Computed values

Compound  Space group  Theory  Result
Ag4Au2Ga  #65  DFT (r2SCAN)  DOS at the Fermi level (SOC included) 0.27 per eV per atom
Zr2Pt2In  P42/mnm  DFT (r2SCAN)  DOS at the Fermi level (SOC included) 0.54 per eV per atom
Ni5Pt7  #5  DFT (r2SCAN)  DOS at the Fermi level (SOC included) 1.11 per eV per atom; E_coh (SOC) 4.98 eV/atom
InGa2Sn4  #65  DFT (r2SCAN)  DOS at the Fermi level (SOC included) 0.48 per eV per atom